First-principles data

When Al2As2GaSb in Pm is calculated with HSE06, the calculated E_gap is 1.41 eV.

When Cs3AgF4 (cesium silver fluoride) in Immm is calculated with HSE06, the calculated E_gap is 4.06 eV.

When Be2STe in P2/m is calculated with r²SCANh, the calculated E_gap is 2.71 eV.

We ran evGW0@PBEsol on CaCd2ZnSe4 (calcium cadmium zinc selenide) in R3m and found that its calculated E_gap is 1.77 eV.